Calculated properties

elpasolite Cs$_{2}$NaSmCl$_{6}$ (at a pressure of 4 GPa) was studied in DFT (PBEsol), where its magnetization M equals 0.50 μ_B/atom.
Cu1 Ni1 in Pmma, no. 51 (using the CuPt cell parameters) was studied in TM, where its magnetization M equals 0.21 μ_B/atom.